At the HSE06@PBE level, CuPt-ordered AsGa2P(11-20) surface (slab thickness = 4.0 Å) shows an electron affinity of 3.39 eV.